CsLiCu2Br4 (I222), +1% uniaxial strain along [100] by r2SCAN → a-axis length 6.741 angstrom, lattice constant b 8.425 angstrom, unit-cell parameter c 9.125 angstrom, mass per unit volume 3.759 g cm⁻³, average nearest-neighbour interatomic distance 2.480 angstrom, shortest bond length from Li to its first coordination sphere 2.559 angstrom
C8 Ge3 Mo2 Ti3 (P3m1), in the Ti3Mo2Si3C8 lattice by SCAN → calculated energy band gap 0.00 eV
Rb2Li2TeSe (Imma), +2% uniaxial strain along [001] by HSE06 → calculated smallest valence-to-conduction band gap at the same k-point 3.021 eV, ΔE vs. the undeformed cell 0.759 meV per atom, uniaxial stress (tension positive) 0.397 GPa
Cl4 I2 Rb2 Te1 (I4/m) by r²SCAN-L → harmonic mean of the directional hole effective masses 1.396 m₀
Cd1 Ga2 Hf1 (P4/mmm) by r2SCAN → atomic volume 17.9 Å^3/atom
ordered Ga0.5Al0.5N (P-4m2), (001)-plane biaxial strain: +0.8% by QSGW (remark: doubtful: the differences between the cells may be largely numerical noise or rounding) → calculated smallest valence-to-conduction band gap at the same k-point 4.904 eV
Ga1 Rh1 Sr1 (P4/nmm) by MACE-MPA-0 (machine-learned potential) → bulk modulus 30 GPa
Au1 Ba2 Cu1 O4 (P4/mmm) by HSE06 → Debye temperature from elastic constants 254.4 K
La1 P1 Pt1 (P63/mmc) by r²SCAN+SOC → electronic density of states near the Fermi level (within about 0.2 eV) 0.365 states/eV per atom
C1 Nb2 Si2 Sr1 (P4/mmm) by HSE06 → bulk modulus 140 GPa
Sc2In3N5 (Imm2) by r2SCAN → harmonic mean of the directional hole effective masses 0.718 m₀
Ag1 Ge2 Li3 O6 (P21) by r2SCAN → formation energy -1.75 eV/atom